Calculated properties

| Crystal | Space group | Case | Theory | Remark | Result |
|---|---|---|---|---|---|
| monoclinic HfO2 | - | W(Hf)-Lu(Hf) pair, charge -1, spin 1, about C1 symmetry, nucleus: O with 2 Hf at 2.04 to 2.10 Å and 1 W at 2.07 Å, 2.07 Å from the atom with the most spin | hybrid DFT (HSE06) | - | atomic p spin population ρ_p (PAW sphere) 0.023 electrons |
| 4H-SiC | P63mc | F on C's site next to vanadium (V, which isn't a vacancy) on Si's site, 4H polytype, charge +3, spin 1/2, on the quasi-cubic site of C and the quasi-cubic site of Si, about C1 symmetry, nucleus: V with 4 C at 1.89 to 2.18 Å and 3 Si at 2.56 to 2.62 Å, part of the defect and with the most spin | hybrid DFT (HSE06) | transition-metal guests' couplings missed their lab check; the orbital term is left out, and may be large | A_iso(⁵¹V) -108 MHz; vanadium-51 axial hyperfine parameter b (with A∥ = a + 2b) -89.7 MHz |